According to G0W0 from r2SCAN, Li1 Sc1 Se6 Zr2 (space group P3̄1m) (start: r²SCAN) has a minimum direct G0W0 band gap (r2SCAN starting point) of 2.36 eV and a ΔEg (direct minus fundamental, G0W0 from r²SCAN) of 0.81 eV.

According to DFT (PBE), Pd1 Ta1 (space group P4/nmm) has a heat of formation of -0.37 eV per atom.

According to DFT (r2SCAN), Mg2 Nb1 Ni3 Sb3 (space group Imm2) has a net spin moment of 0.00 μB/atom.

At the DFT (PBE) level, TiOs2Si2 (space group I4/mmm) shows a crystal density of 10.37 g/cm3, an energy relative to competing phases of 282 meV atom⁻¹, a crystal binding energy relative to isolated atoms of 6.58 eV per atom and a DOS at EF of 0.58 per eV per atom.

According to r2SCAN+rVV10, RbRuOF4 (space group P21/m) has a G of 16 GPa and a modulus of elasticity of 40 GPa.

According to r2SCAN+rVV10, Ba2Ca2P2O (space group I4/mmm) has an energy relative to competing phases of -67 meV atom⁻¹.

At the DFT (PBE) level, Gd1 Mn1 O4 (space group I4₁/a) shows a V/N of 12.3 A^3/atom.

At the DFT (r2SCAN) level, LiSr2CoN2 (space group P42/mnm) shows a crystal density of 4.21 g/cm3, an energy relative to competing phases of -50 meV atom⁻¹ and a crystal binding energy relative to isolated atoms of 3.90 eV per atom.

According to hybrid DFT (HSE06), K1 Mg1 O4 P1 (space group I4̄) has a calculated minimum direct energy gap of 6.52 eV, a crystal density of 2.37 g/cm3 and an energy relative to competing phases of 36 meV atom⁻¹.

At the PBEsol+DMFT at 600 K, paramagnetic level, B2 Co1 O4 (space group C2/c) (kelvin: 600) shows a largest long-lived local moment along one axis in paramagnetic DMFT of 2.9 Bohr magnetons and a maximum instantaneous local moment along a single axis (DMFT) of 2.91 Bohr magnetons.

At the DFT (r2SCAN) level, Ca1 Eu1 Pt2 (space group Cmcm) shows a net spin moment of 0.00 μB/atom.

According to DFT (r2SCAN), C1 Cr3 Zn2 (space group P3̄m1) has a heat of formation of 0.07 eV per atom.

According to hybrid DFT (HSE06), CsRbSn2 (space group C2/c) has a calculated minimum direct energy gap of 1.42 eV.

At the r2SCAN+rVV10 level, Te2Se (space group P3m1) shows a heat of formation of 0.03 eV per atom.

In experiments on O2 V1 (α), the formation enthalpy is -713.7 kJ/mol, or -2.466 eV/atom (298 K). At the DFT (r2SCAN) level, O2 V1 (space group Pbca) shows a heat of formation of -2.64 eV per atom.

According to r2SCAN+U, F6 Mn1 Si1 (space group Pnn2) (remark: the magnetic order is undecided) has a largest local moment of 4.25 Bohr magnetons, a magnetisation μ0M of 0.60 T and an energy change from FM to the most stable non-FM ordering of 0.0 meV per magnetic atom.

According to DFT (r2SCAN), Li4BN2(N3) (space group P4/mmm) has a crystal density of 1.46 g/cm3, an energy relative to competing phases of 47 meV atom⁻¹ and a crystal binding energy relative to isolated atoms of 4.26 eV per atom.

At the DFT (r2SCAN) level, βII-Li₂ZnSiO₄ shows a net spin moment of 0.00 μB/atom.

At the DFT (r2SCAN) level, RbNbO3 (space group Imma) shows a heat of formation of -2.62 eV per atom.

At the r2SCAN+U+rVV10 level, VO(OH) (space group P-1) shows a calculated minimum direct energy gap of 1.20 eV.

At the r2SCAN with spin-orbit coupling in second variation level, Cl3 Mn1 Na1 (space group R3̄) shows an orbital magnetic moment of the most magnetic atom (r2SCAN) of 0.001 Bohr magnetons.

At the DFT (r2SCAN) level, Mg1 Pb1 Rh1 (space group Pnma) shows a net spin moment of 0.00 μB/atom.

According to r2SCAN+U, Fe2 Na1 O6 Sr1 (space group P4/mmm) has a crystal density of 4.84 g/cm3, an energy relative to competing phases of 113 meV atom⁻¹ and a DOS at EF of 0.29 per eV per atom.

According to DFT (r2SCAN), B3 Fe7 (space group P6₃mc) has a heat of formation of -0.15 eV per atom.